Ruddlesden–Popper Sr3Ti2O7 [I4/mmm], +1.6% biaxial strain in the (001) plane | r2SCAN (remark: without LO-TO splitting) | highest zone-center phonon 705 cm⁻¹
VCrPt₄ [Pmmm], uniaxial strain ∥ [010]: +3% | r2SCAN (remark: doubtful; without LO-TO splitting) | highest zone-center phonon 228 cm⁻¹
PO₂ [C2] | r²SCAN+D3(BJ) (remark: without LO-TO splitting) | highest zone-center phonon 929 cm⁻¹
CaSnCl₄ [C2/m] | rVV10 (remark: without LO-TO splitting) | highest zone-center phonon 240 cm⁻¹
BaSrScNbO₆ [Cm] | r²SCAN+D3(BJ)-ATM (remark: without LO-TO splitting) | highest zone-center phonon 816 cm⁻¹
Ga5B3Sb8 [R3m] | PET-MAD-S 1.6 (machine-learned potential) (remark: without LO-TO splitting) | highest zone-center phonon 541 cm⁻¹
stannite CuZn₂InS₄ [I4̄2m] | HSE06 (remark: without LO-TO splitting) | highest zone-center phonon 335 cm⁻¹
BaIn₂O₄ [Fd3̄m], pressure: 6 GPa | PBEsol (remark: without LO-TO splitting) | highest zone-center phonon 613 cm⁻¹
LaAu2Al [R-3m] | HSE12s (remark: without LO-TO splitting) | highest zone-center phonon 256 cm⁻¹
SnGe [P3m1], pressure: 3 GPa | r2SCAN (remark: without LO-TO splitting) | highest zone-center phonon 252 cm⁻¹
Nb₂Pt [I4/mcm] | r2SCAN (remark: without LO-TO splitting) | highest zone-center phonon 265 cm⁻¹
Pt2AgIn [P4/mmm] | LDA (remark: without LO-TO splitting) | highest zone-center phonon 201 cm⁻¹
MgPt₆Si [P4/mmm] | HSE06 (remark: without LO-TO splitting) | highest zone-center phonon 299 cm⁻¹
HfTiCu [P4/nmm] | MACE-MPA-0 (machine-learned potential) (remark: without LO-TO splitting) | highest zone-center phonon 262 cm⁻¹
SnSi7 [Pmm2] | r2SCAN (remark: without LO-TO splitting) | highest zone-center phonon 504 cm⁻¹
alpha-rhombohedral boron, pressure: 2.5 GPa | r2SCAN (remark: without LO-TO splitting) | highest zone-center phonon 1208 cm⁻¹